{"formula": "added oxygen atom in amorphous Ti35Al15N50", "case": "in one cell, at the most stable site, with nearby atoms Al 1.80, Al 1.89, Al 1.92, Ti 2.23 Å away", "xc": "r2SCAN", "remark": "a learned potential made the glass", "O vib. freq. (lowest of 3, fixed host) [cm^-1]": 413, "O vibrational frequency (host atoms fixed, middle of three modes) [cm^-1]": 507, "ω_max of the three O vibrational modes in the frozen-host approximation [cm^-1]": 627}
{"formula": "transition state of oxygen in-diffusion at the (110) surface of copper", "case": "1.8 O atoms/nm², between its most stable site up to 2.15 Å deep and that 2.15 to 4.3 Å deep", "xc": "rev-vdW-DF2", "ν⊥(O) (lower of two modes perpendicular to the path, fixed host) [cm^-1]": 401, "O local vibrational mode (LVM) frequency, higher of two normal to the migration path, host frozen [cm^-1]": 527}